HSE06 on r2SCAN geometries gives an O atom (bonded to 1 Ga and 2 Zn; 3.31 Å from the defect) at an O vacancy (charge +2; the missing O was bonded to 1 Ga and 2 Zn; nearest metals Ga at 2.0 Å, Ga at 3.0 Å, Zn at 3.0 Å, Zn at 3.0 Å and Ga at 3.1 Å) in amorphous InGaZnO4 (cooled at 270 K/ps) (remark: such values missed their lab check; a learned potential made the glass; includes a lasting rearrangement of the glass) a ¹⁷O quadrupole coupling constant (C_Q) of 5.98 MHz.
HSE06 on r2SCAN geometries gives an O atom (bonded to 3 In and 1 Zn; 3.09 Å from the defect) at an O vacancy (charge +2; the missing O was bonded to 2 In and 2 Ga; nearest metals Ga at 2.3 Å, In at 2.3 Å, Ga at 2.6 Å, In at 2.6 Å and In at 3.4 Å) in a-InGaZnO (In:Ga:Zn = 4:2:3) (remark: such values missed their lab check; a learned potential made the glass) a ¹⁷O quadrupole coupling constant (C_Q) of 1.54 MHz.